Task: estimate the r²SCAN result for an O vacancy holding two H (charge +2) in amorphous InGaZnO4 (cooled at 3 K/ps) (remark: not checked against measurements; a learned potential made the glass; without the cell's charged background, about 0.2 eV higher per unit of positive charge; with the core hole its sign may differ; some sites include a lasting rearrangement of the glass).
Answer: mean of 7 per-site averages of the initial-state O 1s XPS binding energy shift for non-hydroxyl oxygen within 4 Å of the defect, with respect to the same atoms in its absence 0.15 eV, minimum over 7 defect sites of the mean initial-state O 1s core-level binding-energy shift of non-hydroxyl O atoms within 4 Å of the defect, relative to the same atoms without the defect 0.02 eV and initial-state O 1s core-level shift (CLS) in binding energy, averaged over non-OH O within a 4 Å radius of the defect versus the same atoms in the pristine host, highest among 7 defect sites 0.24 eV